Rh thermal ALD process [RhCl(CO)₂]2/H₂O₂ on Rh(111), doses: 10 Pa for 2 s then 100 Pa for 10 s, with 5 s purges
functional: a mean-field microkinetic model on optB88-vdW//rev-vdW-DF2 (worse than guessing on published processes)
remark: this model missed its lab check; the model has no sink for the precursor's carbon, so any that stays limits growth; no sign that the precursor is stable
highest temperature of the ALD window (scanned from 50 to 400 °C): 275 °C

Ru(dmbd)(CO)₃/purge/O₂/purge/H₂/purge sequence for thermal ALD of Ru on Ru(0001), doses: 10 Pa for 2 s then 100 Pa for 10 s then 100 Pa for 10 s, with 5 s purges, dmbd: 2,3-dimethylbutadiene
functional: a mean-field microkinetic model on r2SCAN+rVV10//rev-vdW-DF2 (worse than guessing on published processes)
remark: this model missed its lab check; the model has no sink for the precursor's carbon, so any that stays limits growth; no sign that the precursor is stable
highest temperature of the ALD window (scanned from 50 to 400 °C): 400 °C